First-principles data

W3B (space group Cmcm), (010) surface, 13.8 Å film; r2SCAN meta-GGA; mean distance to the closest neighbouring atom: 2.319 Å; film thickness measured between the outermost atomic centers: 12.26 Å; shortest interatomic distance d_min: 2.258 Å
GaZn₃La₄(11-20) surface (space group R-3m, #166), film thickness 5.2 Å; r2SCAN meta-GGA; mean distance to the closest neighbouring atom: 3.088 Å; film thickness measured between the outermost atomic centers: 3.039 Å; shortest interatomic distance d_min: 3.046 Å
ZnV₄C₂S(11-20) surface (space group P-6m2, #187), film thickness 4.5 Å; r2SCAN meta-GGA; mean distance to the closest neighbouring atom: 2.081 Å; film thickness measured between the outermost atomic centers: 4.784 Å; shortest interatomic distance d_min: 1.966 Å
Pb4SnTe5 (space group I4/mmm), (100) surface, 6.8 Å film; r2SCAN meta-GGA; mean distance to the closest neighbouring atom: 3.097 Å; film thickness measured between the outermost atomic centers: 4.522 Å; shortest interatomic distance d_min: 3.025 Å
Ta2Ni2GeSi (space group Pmc21), (010) surface, 21.2 Å film; r2SCAN meta-GGA; mean distance to the closest neighbouring atom: 2.411 Å; film thickness measured between the outermost atomic centers: 20.07 Å; shortest interatomic distance d_min: 2.270 Å
Ni₂PtFe₃(100) surface (space group Pmma, #51), film thickness 7.3 Å; DFT (PBEsol); mean distance to the closest neighbouring atom: 2.448 Å; film thickness measured between the outermost atomic centers: 5.605 Å; shortest interatomic distance d_min: 2.387 Å
Ti3W (space group Cmcm), (001) surface, 4.4 Å film; r2SCAN meta-GGA; mean distance to the closest neighbouring atom: 2.520 Å; film thickness measured between the outermost atomic centers: 2.350 Å; shortest interatomic distance d_min: 2.507 Å
corundum-type In₂O₃(0001) surface, film thickness 4.9 Å; HSE06 hybrid DFT; mean distance to the closest neighbouring atom: 2.020 Å; film thickness measured between the outermost atomic centers: 3.192 Å; shortest interatomic distance d_min: 1.987 Å
Pt₃Mo(110) surface (space group Pmmm, #47), film thickness 4.5 Å; r2SCAN meta-GGA; mean distance to the closest neighbouring atom: 2.627 Å; film thickness measured between the outermost atomic centers: 2.283 Å; shortest interatomic distance d_min: 2.500 Å
SrRuIrGa2 (space group I-4m2), (100) surface, 6.4 Å film; r2SCAN meta-GGA; mean distance to the closest neighbouring atom: 2.583 Å; film thickness measured between the outermost atomic centers: 4.691 Å; shortest interatomic distance d_min: 2.390 Å
AlHf₂B₆(10-10) surface (space group P6/mmm, #191), film thickness 4.6 Å; r2SCAN meta-GGA; mean distance to the closest neighbouring atom: 1.930 Å; film thickness measured between the outermost atomic centers: 3.145 Å; shortest interatomic distance d_min: 1.648 Å
SnIrLa(10-10) surface (space group P-62m, #189), film thickness 6.4 Å; r2SCAN meta-GGA; mean distance to the closest neighbouring atom: 2.802 Å; film thickness measured between the outermost atomic centers: 5.122 Å; shortest interatomic distance d_min: 2.666 Å
CsO₄Br(001) surface (space group I4₁/amd, #141), film thickness 18.5 Å; HSE06 hybrid DFT; mean distance to the closest neighbouring atom: 1.879 Å; film thickness measured between the outermost atomic centers: 16.70 Å; shortest interatomic distance d_min: 1.608 Å
Pd2Au8Ag (space group C2/m), (001) surface, 12.3 Å film; r2SCAN meta-GGA; mean distance to the closest neighbouring atom: 2.786 Å; film thickness measured between the outermost atomic centers: 11.49 Å; shortest interatomic distance d_min: 2.736 Å
SnNiCoZr(110) surface (space group F-43m, #216), film thickness 11.0 Å; r2SCAN meta-GGA; mean distance to the closest neighbouring atom: 2.596 Å; film thickness measured between the outermost atomic centers: 9.019 Å; shortest interatomic distance d_min: 2.501 Å
anti-CdCl2-type Cs₂O(11-20) surface (space group R-3m, #166), film thickness 10.3 Å; r2SCAN meta-GGA; mean distance to the closest neighbouring atom: 2.710 Å; film thickness measured between the outermost atomic centers: 8.695 Å; shortest interatomic distance d_min: 2.601 Å